Computed values

According to rev-vdW-DF2, the band of the O-H stretch of weakly hydrogen-bonded OH bonded to Si (the higher in wavenumber of 2 such; 2 modes per cell) at the reacting site before the step O-H* + Si(nPr)Cl3 → O-Si(nPr)Cl2* + HCl on α-cristobalite SiO2(101) with 4.9 single silanols per nm² (1.6 nm² cell) has a mean bond length ⟨r⟩ of the stretching bonds of 0.976 Å.

At the rev-vdW-DF2 level, the band of the Si-N stretch of NH2 bonded to Si (mixed with the motion of the slab's own bonds; the lower in wavenumber of 2 such; one mode per cell) at the reacting site after the step Ru(dmbd)(CO)3 → Ru(dmbd)(CO)2* + CO (dmbd = 2,3-dimethylbutadiene) on (0001) surface of β-Si3N4 bearing 6.0 NH2 and 6.0 NH per square nanometer (1.5 nm² cell) (remark: the product may have lower forms) shows a mean bond length ⟨r⟩ of the stretching bonds of 1.763 Å.

According to PBEsol, the band of the symmetric Ru-C stretch of CH2 bonded to three Ru (one mode per cell) at the reacting site after the step Me* → CH2* + H* (earlier: Me is adsorbed alone) on bare Ru(0001) (1.0 nm² cell) (remark: the product may have lower forms) has a mean bond length ⟨r⟩ of the stretching bonds of 2.064 Å.

At the r2SCAN+rVV10 level, the band of the Si-H stretch of SiH bonded to three Si (2 modes per cell) beside the reacting site before the step SiH3CH3(g) → SiH3* + CH3* (at two bonded surface atoms (bare Si and bare Si)) on otherwise H-covered Si(110) (1.3 nm² cell) shows a mean bond length ⟨r⟩ of the stretching bonds of 1.493 Å and an interatomic force constant along the bond axis, from the Cartesian Hessian of 16.0 eV/Å².

At the rev-vdW-DF2 level, the band of the antisymmetric Si-O stretch of O bonded to C and Si (one mode per cell) at the reacting site after the step O-H* + SiPh(OMe)3 → O-SiPh(OMe)2* + MeOH on surface-hydroxylated α-Al2O3(0001) with bridge-bonded OH at an areal density of 15.3 nm⁻² (1.4 nm² cell) (remark: the product may have lower forms) shows a mean bond length ⟨r⟩ of the stretching bonds of 1.668 Å.

At the r2SCAN+rVV10 level, the band of the antisymmetric Hf-O stretch of O bonded to C and two Hf (mixed with the symmetric Hf-O stretch of OH bonded to two Hf; one mode per cell) at the reacting site after the step O-H* + Hf(OMe)4 → O-Hf(OMe)3* + MeOH on hydroxylated monoclinic HfO2(-111), with 2.3 terminal OH and 2.3 bridging OH per nm² (1.3 nm² cell) (remark: the product may have lower forms) shows a mean bond length ⟨r⟩ of the stretching bonds of 2.064 Å and an interatomic force constant along the bond axis, from the Cartesian Hessian of 11.3 eV/Å².